DFT results

Formula, Space group, Case, Method, Remark, Result
Pd8NiPt, Cmmm, -, PET-OMat-S (machine-learned potential), -, transverse speed of sound in a polycrystal 1.940 km/s; elastic Debye temperature 264.6 K
MgAuPtAl, F-43m, on the lattice of MgRhPtAl, OFR2, -, density of states within about 0.2 eV of the Fermi level 0.262 states/eV per atom; mean Fermi velocity 12.01 10⁵ m/s
Na2InGaSe4, I-4, at 0.5 GPa, PBE0-1/3, -, lowest optical phonon at the zone centre (negative if imaginary) 55.12 cm⁻¹
D019 WIr3, P6_3/mmc, -, vdW-DF3-opt2, -, density of states within about 0.2 eV of the Fermi level 0.552 states/eV per atom
Hf1 N4 Ta1 Ti2, Cmmm, -, HSE06, -, theoretical band gap 0.00 eV
ordered Mg0.5Cd0.25Zn0.25Se0.5S0.5, C2, -, r2SCAN, -, formation energy -1.20 eV per atom
NiAs-type IrSb, -, -, HSE06, without LO-TO splitting, highest zone-center phonon frequency 189 cm⁻¹
MgCd4SeTe4, Imm2, -, PBEsol, without LO-TO splitting, highest zone-center phonon frequency 264 cm⁻¹
Ba3 O7 Sr4, Immm, -, rigid-ion Morse (force field), -, volume 18.6 Å³ per atom
Ag2ZnSnS4, I-4, -, r2SCAN, doubtful, static dielectric constant 9.6
CuAu-ordered copper indium sulfide, P-4m2, under biaxial strain of -1.5% in the (110) plane, BEEF-vdW, -, "energy relative to the unstrained cell 2.145 meV/atom; mean in-plane stress, positive in tension -0.990 GPa"
Ag1 Al4, P-6m2, -, WC, -, density of states within about 0.2 eV of the Fermi level 0.397 states/eV per atom